Calculated properties

Formula; Symmetry; Case; Method; Remark; Result
zinc-blende InP; F-43m; oxygen substituting for phosphorus complexed with nitrogen substituting for phosphorus (O_P–N_P), charge -1; r2SCAN; -; "Bader charge on a single In atom at 1.0 Å from the defect centre 0.63 e; Bader charge on a single In atom at 2.8 Å from the defect centre 0.98 e; Bader charge on a single In atom at 2.9 Å from the defect centre 0.98 e; average partial charge from Bader analysis of 2 indium atoms 3.2 Å away from the defect center 0.96 e; average partial charge from Bader analysis of 2 phosphorus atoms 3.5 Å away from the defect center -0.83 e; q_Bader(In) for one atom 4.2 Å from the defect center (lower of 2 distinct values at this distance) 0.81 e"
RhSi; Pnma; In migration by the interstitial mechanism, axes b < a < c; r2SCAN; -; "net Bader charge of the In atom in the transition state 0.59 e; μ(In) at the transition state 0 μ_B; V_rel (saddle point) 29.3 Å^3; minimum In-Rh distance at the transition state 2.46 Å; minimum In-Si distance at the transition state 2.48 Å"
fluorinated bixbyite In2O3(111) at a bridging F coverage of 3.4 nm⁻²; -; "surface In atom (bonded to 4 O, and to 2 F of the adsorbate; 1.1 Å below the adsorbate-free surface's top heavy atom; one of 2 alike) beside reacted MoF6 (split into F5MoO (with O from the slab, on In) and F (on In)), coverage 0.56 per nm²"; r2SCAN on r2SCAN+rVV10 geometries; other products may be lower; "Q_Bader of In (ground state) 1.99 e; Bader charge of In with the core hole (hole charge included) 2.44 e; spread of the In 3d5/2 initial-state shifts across like atoms (highest minus lowest) 0.27 eV"
Mo2C; Pbcn; In migration by the interstitial mechanism, axes a < c < b; r2SCAN; -; "Q_Bader(In), lowest-energy state 0.13 e; magnetic moment of the indium atom in the minimum-energy configuration 0 μ_B; defect-induced volume change upon relaxation, lowest-energy state 20.1 Å^3; d_min(In-Mo) in the lowest-energy configuration 2.52 Å; d_min(In-C) in the lowest-energy configuration 2.59 Å"
Os; P63/mmc; In on Os's site at the I2 stacking fault on (0001); r2SCAN; -; "Bader charge on In at the site closest to the fault plane 0.74 e; nearest-neighbour distance of In at the site closest to the fault plane 2.792 Å; Bader charge on In in the bulk-like region far from the fault 0.77 e; nearest-neighbor distance of In far from the fault 2.752 Å; defect relaxation volume away from the fault, in the bulk-like region 5.0 Å^3"
TiAlN2; I41/amd; In migration by the interstitial mechanism, an ordered alloy; r2SCAN; -; "Q_Bader(In), lowest-energy state 1.73 e; magnetic moment of the indium atom in the minimum-energy configuration 0.01 μ_B; defect-induced volume change upon relaxation, lowest-energy state 29.8 Å^3; d_min(In-N) in the lowest-energy configuration 2.15 Å"
m-HfO2; -; interstitial copper complexed with indium substituting for hafnium (Cu_i–In_Hf), charge 0, atom: In with 7 O at 2.13 to 2.47 Å and 1 Cu at 2.46 Å, part of the defect; r2SCAN; -; QTAIM atomic charge of In in the ground state 1.96 e
hexagonal TaSi2; P6222; indium substituting for silicon (In_Si); r2SCAN; -; "partial charge on indium from Bader analysis 0.01 e; In magnetic moment 0 μ_B; relaxation volume ΔV_rel 9.5 Å^3; shortest In-Si interatomic distance 2.65 Å; shortest In-Ta interatomic distance 2.71 Å"